Calculated properties

When a neutral cesium vacancy (V$_{\mathrm{Cs}}$) in Cs$_2$O in R-3m, no. 166 (36 atoms per supercell) is calculated with DFT-PBE, the net μ$_{spin}$ per cell is 1.003 μB and the largest on-site spin moment is 0.140 μB.
When lanthanum on the hafnium site (La$_{\mathrm{Hf}}$) in o-HfO$_2$ in Pca2$_1$, no. 29 (1-in-8 replacement) is calculated with AM05, the net μ$_{spin}$ per cell is 1 μB and the largest on-site spin moment is 0.420 μB.